Q: What does r2SCAN molecular dynamics give for the recoil ejection of Ga from the surface of bare GaN(10-10) (kick along the outward normal to the Ga atom, which has 3 Ga-N bonds to the surface and lies 0.26 Å below the highest atom, 0.99 nm² cell at 0 K, one trajectory after a recoil of 10.3 eV)?
A: The kinetic energy of the gallium atom's motion normal to the surface at 9.87 fs into the trajectory is 9.24 eV, the kinetic energy of the gallium atom's motion normal to the surface at 21.14 fs into the trajectory is 7.03 eV, the kinetic energy of the gallium atom's motion normal to the surface at 34.19 fs into the trajectory is 5.25 eV, the kinetic energy of the gallium atom's motion normal to the surface at 46.35 fs into the trajectory is 4.50 eV, the kinetic energy of the gallium atom's motion normal to the surface at 62.44 fs into the trajectory is 3.49 eV and the kinetic energy of the gallium atom's motion normal to the surface at 79.28 fs into the trajectory is 2.66 eV.